Calculated properties

compound  symmetry  system  method  remark  result
AlN(0001) slab with a mixed top termination of 75% Al–NH2 and 25% Al–NH3  -  intact adsorbed MoO2Cl2, coverage 1.00 per nm²  r2SCAN on r2SCAN+rVV10 geometries  the slab has an unscreened polarization field  shift of the vacuum level by the adsorbate (relative to the adsorbate-free surface) 1.51 eV
wurtzite AlN alloyed with Zn and Si at 8.33% and 8.33% of the cation sites, respectively  -  (0001) film at 0% biaxial strain, one quasi-random Al40Zn4Si4N48 cell, single domain  PBEsol  not checked against measurements  elastic constant C11 368 GPa; elastic constant C12 135 GPa; elastic constant C13 107 GPa; elastic constant C33 352 GPa; elastic constant C44 105 GPa
amorphous oxide of In and Ga in the atomic ratio 1:1  -  O atom (bonded to 2 In and 2 Ga at 1.89 to 2.21 Å), defect-free, quenched sample 3  r2SCAN  such values missed their lab check; a learned potential made the glass; the sign means little, as η is near 1  quadrupole coupling C_Q of ¹⁷O -0.92 MHz; field-gradient asymmetry η 0.95
InGaZnO4 (IGZO)  P2/m, monoclinic  Hf–vacancy defect pair (HfIn–VO), with its cations ordered, on the In site with 6 O neighbours at a mean 2.19 Å and the O site with 3 In + 1 Zn neighbours at a mean 2.12 Å, net spin 1 μB at charge +2 and 0 μB at charge +1, in a metastable form at charge +2  DD-r2SCAN  one charge is never the lowest (negative U); the pair isn't bound at some charges  transition level above valence band (+2/+1) 2.89 eV; transition level below conduction band (+2/+1) 1.19 eV
gas-phase reaction GaMe2(O2CH) → GaHMe2 + CO2  -  -  ωB97M-V//PBE0-D3(BJ)  not checked against measurements  activation enthalpy at 298 K (one step) 152.9 kJ/mol; Gibbs energy of activation at 298 K and 1 bar (one step) 150 kJ/mol; Gibbs energy of activation at 500 K and 1 bar (one step) 149 kJ/mol; Gibbs energy of activation at 700 K and 1 bar (one step) 148 kJ/mol
amorphous Al2O3 film surface with an areal OH density of 7.2/nm²  -  reaction MoCl5 → MoCl4* + Cl* at a full inhibitor layer of butylsilane (bound by SiH3(nBu) + H* → SiC4H11* + H2; 2.7 per nm²), less one molecule per cell,, 1.11 nm² cell  optB88-vdW//r2SCAN+rVV10  not checked against measurements; from a constrained structure, not a true saddle; one patch of a glass that a learned potential made; the constraint may raise the top; the slab has a lower form  transition-state energy (relative to the separated reactants) -1.00 eV; activation barrier (from the adsorbed state) 0.35 eV; shift of the transition-state energy by the inhibitor (inhibited less uninhibited surface, each at its best site) 0.59 eV
an isolated pair of neutral F and Pb atoms  -  lowest electronic state found, head-on collision, by centre-of-mass energy  scalar-relativistic r2SCAN  not checked against measurements  distance of closest approach (at 300 eV) 0.745 Å; distance of closest approach (at 1000 eV) 0.524 Å; distance of closest approach (at 3000 eV) 0.3551 Å
single Rh adatom on suspended single-layer 1H-MoS2 in which one vertical S pair is replaced by O  -  -  r2SCAN+rVV10  not checked against measurements  barrier to pass through the sheet from where it lands 3.28 eV
gas-phase dissociative ionization e⁻ + AsCl2(NEtMe) → AsCl2 + NEtMe⁺ (rearranged) + 2 e⁻  -  -  ωB97M-V//ωB97X-D3(BJ)  not checked against measurements  thermochemical threshold energy at 0 K 7.72 eV
amorphous Ga2O3  -  O vacancy (charge +1; the missing O was bonded to 3 Ga; nearest metals Ga at 1.9 Å, Ga at 2.3 Å, Ga at 2.9 Å, Ga at 3.2 Å and Ga at 3.5 Å)  r2SCAN  not checked against measurements; a learned potential made the glass; this form is never the stable one in HSE06  standard deviation of the whole ESR pattern from In, Ga and H hyperfine splittings 161.6 mT; standard deviation of the whole ESR pattern from In, Ga and H hyperfine splittings (without the nucleus that adds most) 2.5 mT; participation ratio of the spin (as a share of a cell of about 180 atoms) 0.017
hydroxylated monoclinic HfO2(-111), with 2.3 terminal OH and 2.3 bridging OH per nm²  -  Hf atom (in Cl3Hf; bonded to 3 Cl, and to 3 O of the surface) of reacted HfCl4 (split into Cl3Hf (on Hf and O) and Cl (on Hf)), coverage 0.76 per nm²  HSE06 ΔSCF on r2SCAN+rVV10 geometries  its lab check passed, but had no case like this; other products may be lower; less sure for a transition metal in a compound  core-level Hf 4f7/2 binding-energy shift (relative to the substrate's own line) 0.62 eV
0.25 ML O(fcc)/Ir(111)-(2×2)  -  surface O atom (bonded to 3 Ir, and to Ti of the adsorbate; 0.1 Å above the adsorbate-free surface's top heavy atom) beside intact adsorbed TiCl4, coverage 0.98 per nm²  r2SCAN ΔSCF on r2SCAN+rVV10 geometries  its lab check passed, but had no case like this  core-level O 1s binding energy (from the Fermi level, calibrated to one measured line) 530.49 eV
Si  Fd-3m  recoiling Si atom, bonded to 4 Si, 144-atom cell at 0 K, kicked along [-0.33 -0.95 -1], 49° from pointing at a bonded neighbour, on a line that passes 0.9 Å from the Si atom 3.7 Å ahead  r2SCAN molecular dynamics  not checked against measurements; may be too low, as the damage wasn't relaxed; from the kinematics of one head-on collision with a free atom  minimum H ion energy to give the threshold recoil (for any lasting damage) 85.2 eV; minimum He ion energy to give the threshold recoil (for any lasting damage) 26.1 eV; minimum B ion energy to give the threshold recoil (for any lasting damage) 14.2 eV; minimum F ion energy to give the threshold recoil (for any lasting damage) 11.8 eV; minimum Ar ion energy to give the threshold recoil (for any lasting damage) 11.8 eV; minimum As ion energy to give the threshold recoil (for any lasting damage) 14.4 eV
appearance of F⁺ from gaseous BF3(OH2) under electron impact (co-products: BF2(OH2) + 2 e⁻)  -  -  r2SCAN-D4//ωB97X-D3(BJ)  not checked against measurements  thermochemical threshold energy at 0 K 24.71 eV
adsorbed CH3N on the Mo–Si-terminated t-MoSi2(110) surface (t = tetragonal)  -  -  r2SCAN+rVV10//rev-vdW-DF2  the same calculation in rev-vdW-DF2 missed its lab check  formation energy (against CH4(g), NH3(g) and H2(g)) -0.04 eV
the gas-phase dissociative electron attachment e⁻ + WO2F2 → WOF2⁻ + O  -  -  PBE0-D3(BJ)//ωB97X-D3(BJ)  not checked against measurements  thermochemical threshold energy at 0 K 5.52 eV
amorphous 3:1:2 indium-gallium-zinc oxide  -  O atom (neighbours Ga at 1.86 Å (which has 4 O), In at 2.09 Å (5 O), In at 2.13 Å (5 O)), defect-free, quenched sample 5  r2SCAN  not checked against measurements; a learned potential made the glass  initial-state O 1s binding-energy shift (relative to its element's mean in the defect-free film) 0.08 eV
ZnTe (zinc telluride)  F-43m, cubic  slip by 1/6[11-2] on the (111) plane, in the glide set, with 2×10²⁰ free holes per cm³  PBEsol on r2SCAN geometries  not checked against measurements  unstable stacking fault energy (relaxed only along the normal) 621 mJ/m²; fault energy after the whole slip (relaxed only along the normal) 20.9 mJ/m²
the gas-phase ion-pair formation e⁻ + GaH3(OH2) → GaH3⁻ + H2O⁺ + e⁻  -  -  B2GP-PLYP-D3(BJ)//ωB97X-D3(BJ)  not checked against measurements  thermochemical threshold energy at 0 K 12.72 eV
amorphous 5:1:3 indium-gallium-zinc oxide  -  Ga atom (bonded to 4 O at 1.81 to 1.85 Å), defect-free, quenched sample 1  r2SCAN with semicore states  such values missed their lab check; a learned potential made the glass  quadrupole coupling C_Q of ⁷¹Ga -13.9 MHz
the gas-phase ligand exchange TaBr5 + Si2H6 → TaHBr4 + SiH3SiH2Br  -  -  transition-state theory with Eckart tunneling on ωB97M-V//ωB97X-D3(BJ)  not checked against measurements  log10 of the rate constant in cm³ molecule⁻¹ s⁻¹ (100 °C, high-pressure limit) -24.0; log10 of the rate constant in cm³ molecule⁻¹ s⁻¹ (200 °C, high-pressure limit) -22.0; log10 of the rate constant in cm³ molecule⁻¹ s⁻¹ (300 °C, high-pressure limit) -20.7; log10 of the rate constant in cm³ molecule⁻¹ s⁻¹ (400 °C, high-pressure limit) -19.7
isolated Na⁰–Te⁰ atom pair  -  lowest electronic state found, positive if the Te end is positive  scalar-relativistic r2SCAN  -  dipole moment (0.25 Å apart) 2.62 D; dipole moment (0.3 Å apart) 0.05 D; dipole moment (0.35 Å apart) 0.77 D; dipole moment (0.45 Å apart) -1.32 D; dipole moment (0.5 Å apart) -0.81 D; dipole moment (0.6 Å apart) 2.03 D
the reaction AlH(Cp)* → AlH* + (Cp)* on Al/Co-terminated CoAl(110)  -  -  RPBE//rev-vdW-DF2  this method puts whole depositions too far uphill  reaction energy (each species adsorbed separately) 0.07 eV
sinoite (disilicon dinitride oxide)  -  oxygen–silicon divacancy (VO–VSi), charge -1, spin 1/2, about C1 symmetry, nucleus: N with 2 Si at 1.63 Å, 3.05 Å from the atom with the most spin  HSE06  -  principal ¹⁴N hyperfine value (smallest in size) 8.55 MHz; principal ¹⁴N hyperfine value (middle in size) 8.63 MHz; principal ¹⁴N hyperfine value (largest in size) 14.6 MHz; core-polarization part of the isotropic ¹⁴N hyperfine coupling -1.70 MHz
SiCl3N(CH3)2 adsorbed on the Si-terminated CoSi2(111) surface  -  -  r2SCAN+rVV10//rev-vdW-DF2  the same calculation in rev-vdW-DF2 missed its lab check on binding energies  harmonic free energy of adsorption at 10 Pa (200 °C) 0.70 eV; harmonic free energy of adsorption at 10 Pa (300 °C) 0.97 eV; harmonic free energy of adsorption at 10 Pa (400 °C) 1.24 eV
isolated O⁰–Mn⁰ atom pair  -  lowest electronic state found, relative to the separate atoms  scalar-relativistic CCSD(T)  not checked against measurements  interaction energy (0.125 Å apart) 9828.1 eV; interaction energy (0.15 Å apart) 7143.5 eV; interaction energy (0.2 Å apart) 4077.9 eV; interaction energy (0.25 Å apart) 2519.0 eV; interaction energy (0.3 Å apart) 1665.3 eV; interaction energy (0.35 Å apart) 1161.5 eV
cubic diamond (carbon)  -  Al–As defect pair (AlC–AsC), in its lowest form at each charge  r2SCAN  the pair may not be bound  relaxation volume (charge 0) 20.5 Å³; slope of the formation energy with tensile biaxial strain in the (001) plane (charge 0) -1028 meV/%; slope of the formation energy with tensile strain under uniaxial stress along [110] (charge 0, minimum over orientations) -569 meV/%; slope of the formation energy with tensile strain under uniaxial stress along [110] (charge 0, maximum over orientations) -445 meV/%
gas-phase dissociative electron attachment e⁻ + WF5(OiPr) → WF4(OiPr)⁻ + F  -  -  r2SCAN-D4//ωB97X-D3(BJ)  not checked against measurements  thermochemical threshold energy at 0 K 3.97 eV
the aqueous cleavage of the Si-N bond of Si(NH2)2(OH)-NH2 (a cluster model of silicon nitride) by H3PO4  -  3 further explicit waters, etchant at 1 mol/L, associative path  PBE0-D3(BJ)/SMD//B3LYP-D4  this method missed its lab check  Gibbs energy of the reactant complex relative to the separated reactants (25 °C) -22.8 kJ/mol; Gibbs energy of the first transition state relative to the separated reactants (Si-O forms and H transfer, 25 °C) -0.9 kJ/mol; Gibbs energy of the first intermediate relative to the separated reactants (adduct, 25 °C) -80.9 kJ/mol; Gibbs energy of the second intermediate relative to the separated reactants (adduct, 25 °C) -81.3 kJ/mol; Gibbs energy of the second transition state relative to the separated reactants (Si-N breaks, 25 °C) -37.0 kJ/mol; Gibbs energy of the product complex relative to the separated reactants (25 °C) -87.2 kJ/mol
Sb cluster with 3 atoms on Cu(111)  -  lowest form found, unreacted with the surface  RPBE  the same calculation in r2SCAN+rVV10 missed its lab check  binding energy per atom against isolated adatoms (positive if bound) 0.25 eV; energy to detach one atom as an isolated adatom 0.48 eV; binding energy per atom against free atoms (positive if bound) 2.84 eV
atomic H adsorbed on α-cristobalite SiO2(101) with 4.9 single silanols per nm²  -  coverage 0.61 per nm²  r2SCAN+rVV10  this method missed its lab check  adsorption energy (negative if bound) -0.08 eV; adsorption energy (against half a free H2 molecule) 2.25 eV
3C-SiC  F-43m  Ru on C's site, with the pure elements as reservoirs  r2SCAN with HSE06 band edges  not converged with the cell's size; not checked against measurements  formation energy with Fermi level in mid gap 5.07 eV; most stable charge with Fermi level in mid gap 0.00 e